[PET-OMat-S (machine-learned potential)] Ta₅MoN₆ in #189: elastic constant C44 = 181.3 GPa, Poisson's ratio (Hill average) = 0.249, longitudinal speed of sound in a polycrystal = 6.694 km/s, transverse speed of sound in a polycrystal = 3.871 km/s, elastic Debye temperature = 578.5 K
[HISS] Zr5TiSi4 in P4/m: density of states within about 0.2 eV of the Fermi level = 0.570 states/eV per atom
[r²SCAN-L] MgPt₂In in #139, -1.5% biaxial strain in the (001) plane: volume = 16.6 Å³ per atom
[r2SCAN] Cs₂CaGeCl₆ in #225: volume = 30.8 Å³ per atom
[BEEF-vdW] SrS₃ in #113: bulk modulus = 35 GPa
[DD-RSH-CAM] Mg₃SSe₂ in #71, +2% biaxial strain in the (001) plane, other dimensions held: calculated smallest direct gap = 3.188 eV
[N12] TiCuB in #63, -2.25% biaxial strain in the (001) plane: density of states within about 0.2 eV of the Fermi level = 0.355 states/eV per atom, energy relative to the unstrained cell = 13.98 meV/atom, mean in-plane stress, positive in tension = -9.321 GPa
[r²SCAN+SOC] BaOsO3 in Pm-3m, at 4 GPa: density of states within about 0.2 eV of the Fermi level = 0.624 states/eV per atom
[DSH] ZnSiN₂ in #160, at 10 GPa: calculated band gap = 2.59 eV
[PET-OMAD-S (machine-learned potential)] ZnIr₂S₄ in #227: longitudinal speed of sound in a polycrystal = 4.820 km/s, transverse speed of sound in a polycrystal = 2.574 km/s, elastic Debye temperature = 329.9 K
[HSE06] Li₂InGaSe₄ in #82, on the lattice of Li2InGaS4: calculated smallest direct gap = 3.255 eV
[HSE06] AuBiOSe in #67, on the lattice of AuBiOS (remark: doubtful): calculated band gap = 0.21 eV
[LDA] Ti₄PdAg in #65: formation energy = -0.26 eV per atom
[PBEsol+D3] SnSTe in I212121, -3% uniaxial strain along [100] (remark: doubtful: it relaxed to a cell whose proportions differ from the given one's by over 8%): volume = 30.6 Å³ per atom
[PBEsol] NaLiTa₂S₄ in #164, -0.5% biaxial strain in the (0001) plane: volume = 16.2 Å³ per atom
[HSE06] Ca2LaO3 in P-3m1: density of states within about 0.2 eV of the Fermi level = 0.172 states/eV per atom
[LDA] AlN, +0.75% shear strain between [0001] and [1-100]: calculated smallest direct gap = 4.288 eV [experimental value: unstrained AlN (hexagonal, P63mc): band gap = 6.28 eV (0 K)]
[PET-MAD-S 1.6+D3(BJ) (machine-learned potential)] Li6YLuAs4 in C2/m: bulk modulus = 59 GPa
[PBEsol] Cs2PdTe2 in Immm: formation energy = -0.82 eV per atom
[EAM (force field)] MgZr₄Cu in #123: volume = 20.5 Å³ per atom
[PBEsol+DMFT] Al₂WMo in #99: largest lasting moment of a d shell in the paramagnet = 0.049 μB, largest instantaneous moment of a d shell = 1.713 μB, mass enhancement of the quasiparticles = 1.038
[PBEsol] KNiF₂Cl₂ in #123: elastic constant C33 = 83.72 GPa, elastic constant C44 = 23.12 GPa, Poisson's ratio (Hill average) = 0.268, longitudinal speed of sound in a polycrystal = 5.477 km/s, transverse speed of sound in a polycrystal = 3.084 km/s, elastic Debye temperature = 388.9 K
[r2SCAN] Cu2ZnSnSeSTe2 in Cm: mean distance from the Sn site to its 4 nearest neighbours = 2.663 Å
[PET-OMAD-S (machine-learned potential)] LaScNi₂Sn₂ in #164: lowest optical phonon at the zone centre (negative if imaginary) = 76.61 cm⁻¹